Calculated properties

hexagonal AlNi8Lu3 [P63/mmc] | DFT-r2SCAN | electric field gradient (EFG) V_zz at aluminum nuclei -2.89 ×10²¹ V/m² | electric field gradient asymmetry η at the aluminum nucleus 0.00 | magnitude of the Al quadrupole coupling constant 10.2 MHz | highest-frequency Al NQR line 3.07 MHz
orthorhombic FeSe2 | DFT-r2SCAN | electric field gradient (EFG) V_zz at iron nuclei -2.68 ×10²¹ V/m² | electric field gradient asymmetry η at the iron nucleus 0.84 | electric field gradient (EFG) V_zz at selenium nuclei 29.4 ×10²¹ V/m² | electric field gradient asymmetry η at the selenium nucleus 0.29